Task: estimate the DFT-LDA result for a sheet of BiCl3.
Answer: conduction band minimum below the vacuum level 4.50 eV

Q: What does HSE06@PBE give for a 2D slab of InTe?
A: The conduction band minimum below the vacuum level is 3.70 eV.

Q: What does DFT-LDA give for a sheet of ZrSn2S6?
A: The conduction band minimum below the vacuum level is 5.98 eV.

Q: What does HSEsol give for a 2D slab of SbInSeTe2 (at the lattice parameters of SbBiSeTe2) (remark: doubtful)?
A: The conduction band minimum below the vacuum level is 4.47 eV.

Q: What does vdW-DF-cx give for a sheet of Ga2SeS (+4% biaxial strain in its plane) (remark: doubtful)?
A: The conduction band minimum below the vacuum level is 4.65 eV.

Task: estimate the DFT (PBEsol) result for a sheet of SnS2.
Answer: conduction band minimum below the vacuum level 4.54 eV

Q: What does hybrid DFT (HSE06) give for a sheet of V2O5 (+3% uniaxial strain along a shortest lattice vector)?
A: The conduction band minimum below the vacuum level is 6.28 eV.

Q: What does PBE+D3 give for a 2D slab of SnCdO2 (remark: doubtful)?
A: The conduction band minimum below the vacuum level is 1.98 eV.

Task: estimate the DFT (PBE) result for a 2D slab of ordered Sn0.5Ge0.5O.
Answer: conduction band minimum below the vacuum level 2.49 eV

Task: estimate the HSE06@PBE result for a 2D slab of ordered GeS0.5Se0.5 (strained +1% along both in-plane axes).
Answer: conduction band minimum below the vacuum level 3.10 eV

Q: What does DFT (PBE) give for a sheet of PtTe2 (+0.75% uniaxial strain along a shortest lattice vector)?
A: The conduction band minimum below the vacuum level is 4.06 eV.

Q: What does PBE+rVV10L give for a sheet of MoSe2?
A: The conduction band minimum below the vacuum level is 3.84 eV.

Q: What does DFT (PBEsol) give for a sheet of SnPt2S2Te3Se (+1.2% uniaxial strain along a shortest lattice vector) (remark: doubtful)?
A: The conduction band minimum below the vacuum level is 4.16 eV.

Task: estimate the hybrid DFT (HSE06) result for a 2D slab of ordered ZrS0.5Se1.5 (at the lattice parameters of Sn2SSe3) (remark: doubtful).
Answer: conduction band minimum below the vacuum level 4.97 eV

Task: estimate the DFT (PBEsol) result for a 2D slab of ordered HfS1.5Se0.5.
Answer: conduction band minimum below the vacuum level 5.19 eV

Q: What does DFT (PBEsol) give for a 2D slab of ZrTiSnSe6?
A: The conduction band minimum below the vacuum level is 5.39 eV.

Q: What does DFT-LDA give for a 2D slab of ordered Sn0.5Ge0.5Se?
A: The conduction band minimum below the vacuum level is 4.16 eV.

Task: estimate the DFT (r2SCAN) result for a 2D slab of GeSe (strained +0.5% along both in-plane axes).
Answer: conduction band minimum below the vacuum level 3.24 eV

Q: What does DFT (PBE) give for a 2D slab of HfNBr?
A: The conduction band minimum below the vacuum level is 3.90 eV.

Q: What does DFT-LDA give for a 2D slab of BN (strained -1.5% along both in-plane axes)?
A: The conduction band minimum below the vacuum level is 1.53 eV.

Task: estimate the DFT-LDA result for a sheet of PbSn3O4 (+1.2% uniaxial strain along a shortest lattice vector) (remark: doubtful).
Answer: conduction band minimum below the vacuum level 2.50 eV

Task: estimate the DFT (PBEsol) result for a sheet of InSe (-1.5% biaxial strain in its plane).
Answer: conduction band minimum below the vacuum level 4.19 eV

Task: estimate the LAK result for a sheet of WSeS (+2.25% uniaxial strain along a shortest lattice vector) (remark: doubtful).
Answer: conduction band minimum below the vacuum level 3.70 eV

Task: estimate the DFT (PBEsol) result for a 2D slab of HfSn3Se6S2 (strained +0.75% along both in-plane axes).
Answer: conduction band minimum below the vacuum level 5.87 eV